First-principles data

According to hybrid DFT (HSE06), Al2Au4ScTi in P4/mmm, no. 123 has a lowest optical phonon at the zone centre (negative if imaginary) of 11.66 cm⁻¹.
According to rev-vdW-DF2, S2Si in Pna21, no. 33 has a lowest optical phonon at the zone centre (negative if imaginary) of 93.89 cm⁻¹, a mean lattice thermal conductivity at 300 K of 6.457 W/(m K) and a mean lattice thermal conductivity at 300 K with a single isotope of each element of 6.524 W/(m K).
At the DFT (r2SCAN) level, Co3Ga4Mn in P4/mmm, no. 123 (remark: doubtful: the cells may be in different spin or electronic states, so their differences needn't come from the stated change) shows a lowest optical phonon at the zone centre (negative if imaginary) of 85.96 cm⁻¹.
According to DFT (r2SCAN), CGeMoSn in P-4m2, no. 115 has a lowest optical phonon at the zone centre (negative if imaginary) of 23.91 cm⁻¹.
At the SevenNet-l3i5 (machine-learned potential) level, In2O3 in P63/mmc, no. 194 (under an applied pressure of 2 GPa) shows a lowest optical phonon at the zone centre (negative if imaginary) of 64.99 cm⁻¹.
At the DFT (PBEsol) level, SrLa2 in I4/mmm shows a lowest optical phonon at the zone centre (negative if imaginary) of 63.25 cm⁻¹, a resistivity from phonons at 300 K (in the basal plane) of 66.37 μΩ cm, a resistivity from phonons at 300 K (along c) of 237.2 μΩ cm, an electron-phonon coupling constant λ of 0.674 and an electrons' mean free path at 300 K of 2.365 nm.
According to PET-OMat-S (machine-learned potential), AsBaRu in P4/nmm, no. 129 (-2% isotropic strain within the (001) plane) has a lowest optical phonon at the zone centre (negative if imaginary) of 60.90 cm⁻¹.
According to SevenNet-l3i5 (machine-learned potential), MoO2S2Tl2 in C2/c, no. 15 (lattice fixed to that of K2MoO2S2) has a lowest optical phonon at the zone centre (negative if imaginary) of 16.67 cm⁻¹.
According to hybrid DFT (HSE06), SnTe5Zn4 in Imm2, no. 44 has a lowest optical phonon at the zone centre (negative if imaginary) of 22.91 cm⁻¹.
According to rVV10, Ga2Se2Te in R-3m (on the lattice of Sb2Se2Te) has a lowest optical phonon at the zone centre (negative if imaginary) of -87.67 cm⁻¹.
According to r²SCAN+D3(BJ), In5GaSe3S3 in P3m1 (+2.25% biaxial strain in the (0001) plane, other dimensions held) has a lowest optical phonon at the zone centre (negative if imaginary) of 14.20 cm⁻¹.
At the DFT (r2SCAN) level, GaPS2TeSe in P1 shows a lowest optical phonon at the zone centre (negative if imaginary) of 59.80 cm⁻¹, a mean electronic relative permittivity of 6.438 and a long-wavelength refractive index (mean over directions) of 2.537.